First-principles data

Q: What does rev-vdW-DF2//r2SCAN+rVV10 give for the reaction Zn-O-H* + AlMe3 → Zn-O-AlMe2* + CH4 (next cycle's ligand exchange; following O-H* + ZnMe2 → O-ZnMe* + CH4 and then O-ZnMe* + H2O → O-Zn(OH)* + CH4; the grafted Zn is bonded to one O and one OH of the surface) on OH-terminated α-cristobalite SiO₂(101) with 4.9 OH nm⁻² as single silanols (1.63 nm² cell) (remark: not checked against measurements; includes a rearrangement after desorption)?
A: The desorption energy of the gaseous product is -0.10 eV.